DFT results

PBEsol predicts that CuPS₃ (space group #12) (C2/m-type order, 43% pairs of dissimilar atoms) has a volume of 20.1 Å³/atom.